At the PBEsol level, Te replacing S (site 2 of 2) in ordered Cd0.5Zn0.5S0.75Se0.25 in No. 42 (1-in-12 replacement) shows a substitution energy E_sub of 1.00 eV.
At the r2SCAN level, the (100) Hf2CrSi2 surface in No. 127 (12.8 Å thick) shows a net spin moment of 0.48 Bohr magnetons per atom.
According to HSE06, the (010) PtNi5Al6 surface in No. 65 (18.5 Å thick) (remark: doubtful: it includes the strain energy of another functional's geometry) has a specific surface energy of 1.73 J m⁻².
At the r2SCAN level, the (010) Sr2CaIr surface in No. 62 (4.8 Å thick) shows a nearest-neighbor distance averaged over all atoms of 2.957 angstrom, a slab thickness between the outermost nuclei of 3.538 angstrom and a minimum nearest-neighbour distance of 2.906 angstrom.
At the r2SCAN+rVV10 level, the (110) Ag2HgGeSe2Te2 surface in No. 42 (15.3 Å thick) shows a calculated smallest valence-to-conduction band gap at the same k-point of 0.952 eV.
According to PBEsol, a (001) surface slab of Pd4Au5 (~12 Å thick ({100} of the parent cubic lattice), outermost Au replaced by Cu) has a nearest-neighbor distance averaged over all atoms of 2.721 angstrom, a separation of the outermost nuclei along the surface normal of 9.771 angstrom and a dNN between a substituted site and the rest of the film of 2.629 angstrom.
According to PBEsol, Ca2AgGa3Al4 in No. 21 (remark: doubtful: it relaxed to a cell whose proportions differ from the given one's by over 8%) has a density of states N(E) averaged over approximately EF ± 0.4 eV of 0.283 states/eV per atom.
At the LDA level, the (100) surface of YCo4Sn2Ge4 in I-42m (9.8 Å film) shows a density of states N(E) averaged over approximately EF ± 0.2 eV of 0.662 states/eV per atom.